| Crystal | Case | Functional | Remark | Result |
|---|---|---|---|---|
| an extra Zn atom in amorphous Si4O5N2 | mean over cells' lowest sites | PBEsol on r2SCAN geometries | not checked against measurements; a learned potential made the glass; charge or spin leaves the guest in some cells | charge-state transition level (2+/+) referenced to the VBM 1.22 eV; charge-state transition level (+/0) referenced to the VBM 1.33 eV |
| gas-phase ion-pair formation e⁻ + LaMe2 → LaMe⁺ + CH3⁻ + e⁻ | - | r2SCAN-D4//ωB97X-D3(BJ) | not checked against measurements | thermochemical threshold at 0 K 7.94 eV |
| free-standing β-Ga<sub>2</sub>O<sub>3</sub> (001) slab (C2/m phase) with 6 cation layers | indexed using lattice parameters 12.2, 3.0 and 5.8 Å, applied biaxial strain of +2%, nothing adsorbed | r2SCAN+rVV10 | not checked against measurements | surface energy per unit area (mean of both faces, relative to the equally strained crystal) 1.77 J/m^2; energy relative to the bulk β (C2/m) phase without strain 381.1 meV per cation; energy of the equally strained crystal that it was cut from relative to the bulk β (C2/m) phase without strain 25.0 meV per cation; size of the vacuum-level shift from one face to the other 0.01 eV |
| AlN(10-10) with 1 ML of NH<sub>2</sub> on Al and 1 ML of H on N (1 ML = one per top-layer atom of that element) | N atom (in C2H7AlN; bonded to 2 H and Al; accepting 2 H bonds from N, donating an H bond to N) of the adsorbed product of the step N-AlEt2* + NH3 → N-AlEt(NH2)* + C2H6 (earlier: AlEt3 monomer binds at N-H and loses Et as C2H6), adsorbed at an areal density of 1.08/nm² | r2SCAN on r2SCAN+rVV10 geometries | the product may have lower forms | Bader atomic charge q(N) in the electronic ground state -1.61 e; N Bader charge (core-hole state, incl. hole charge) -1.40 e; adsorbate's uptake of Bader electrons in response to core ionisation (overstates the charge transfer) 0.19 |